DFT results

When orthorhombic LiMgVO$_{4}$ in Cmcm is calculated with DFT-r2SCAN, the pressure coefficient of the band gap dE_g/dP is -13.8 meV/GPa, the theoretical ∂E$_{g}$/∂(ln V) is 1.44 eV, the theoretical derivative of the smallest direct gap with respect to ln V is 0.76 eV and the bulk modulus of elasticity is 104 GPa.
We ran DFT-r2SCAN on tetragonal Sr$_{2}$MgPt$_{4}$Ge$_{3}$ in P$\bar{4}$m2 and found that its absorption cross section per unit volume of a small sphere in water from 400 to 700 nm is 26 μm²/μm³ and its absorption cross section per unit volume of a small sphere in water from 700 to 1350 nm is 7.3 μm²/μm³.
We ran r2SCAN+rVV10 on monoclinic P$_{2}$S$_{5}$ in C2/c and found that its mean Bader charge on phosphorus atoms is 1.64 e and its mean Bader charge on sulfur atoms is -0.66 e.
When orthorhombic Y$_{2}$Pd$_{4}$Al$_{5}$ in Fmmm is calculated with DFT-r2SCAN, the wavelength of the dip in reflectivity is 410 nm and the R$_{min}$ at the reflectivity dip is 39 %.